Calculated properties

When 211 MAX phase Cr2AlC is calculated with vdW-DF2, the bulk modulus is 151 GPa. Measurements on it find a bulk modulus of 166 GPa (anvil cell compression).